Calculated properties

Within rev-vdW-DF2, the CHC(O)CHC(C)O + O → CC(O)CHC(C)O + OH reaction with all species adsorbed on Mo(111) (remark: not checked against measurements) is found to have a reaction energy (each species adsorbed separately) of 0.72 eV.
Within r2SCAN-D4//ωB97X-D3(BJ), electron-impact ion-pair formation from gas-phase FeF3 giving FeF2⁺ and F⁻ (remark: not checked against measurements) is found to have a thermochemical threshold energy at 0 K of 11.03 eV.
Intact adsorbed pyridine on pristine monoclinic ZrO2(-111) (surface concentration Γ = 0.75 nm⁻²) was studied in r2SCAN on r2SCAN+rVV10 geometries, where its shift of the vacuum level by the adsorbate (relative to the adsorbate-free surface) equals -1.04 eV.
Within LAK + Boltzmann transport with a constant mean free path, cubic GaPd2Sc [Fm-3m, cubic] (relaxed using the r2SCAN functional) (remark: the same calculation in r2SCAN missed its lab check; the lattice has imaginary phonons at 295 K in one or more functionals) is found to have an apparent carrier density from the size of the mean Hall coefficient at 295 K of 6.18 ×10²² cm⁻³ and a Hall mobility at 295 K per nm of mean free path of 1.06 cm²/(V s).